According to r2SCAN+rVV10//rev-vdW-DF2, AlH(CH3)2(ads) → Al(CH3)2(ads) + H(ads) on Al3Ta(110) (Al termination, Ta precoverage 17.9 nm⁻²) (supercell area of 1.4 nm²) (remark: the same calculation in rev-vdW-DF2 missed its lab check on clean surfaces' barriers) has an Ea of the reverse step, with the products adsorbed apart as the reference of 1.02 eV, a saddle-point energy with respect to the gaseous reactant of -4.01 eV and a change in apparent activation energy relative to the clean surface, both measured from the gas phase of -2.60 eV.
At the r2SCAN+rVV10//rev-vdW-DF2 level, the surface reaction SiH2I2(ads) → SiHI2(ads) + H(ads) on Ni/Si-terminated NiSi(111) initially covered with PF3 at 2.6 per nm² (supercell area of 1.16 nm²) (remark: the same calculation in rev-vdW-DF2 missed its lab check on clean surfaces' barriers; an adsorbed state may be short-lived; the barrier may be too high, as the path starts above the reactants' lowest state; the layer rearranges into a higher form than its reference, and a lower one may exist) shows an Ea of the reverse step, with the products adsorbed apart as the reference of 2.34 eV.
At the RPBE//rev-vdW-DF2 level, the reaction Ru(Me-amd)(CO)* → Ru(CO)* + Me-amd* on Ru(10-15) precovered with 11.8 O per nm² (1.35 nm² cell, Me-amd: N,N'-dimethylacetamidinate) (remark: the layer rearranges into a higher form than its reference, and a lower one may exist; the saddle has no imaginary mode on a rigid slab; the search may have missed a lower arrangement of the layer; DFT didn't follow the whole path) shows an Ea of the reverse step, with the products adsorbed apart as the reference of 2.59 eV.
At the optB88-vdW//rev-vdW-DF2 level, the reaction TaBr* → Ta* + Br* on Si-terminated TaSi2(10-12) precovered with 3.9 Cl per nm² (1.53 nm² cell) (remark: the same calculation in rev-vdW-DF2 missed its lab check on clean surfaces' barriers; an adsorbed state may be short-lived; only an estimate, as no saddle converged) shows an Ea of the reverse step, with the products adsorbed apart as the reference of 0.54 eV.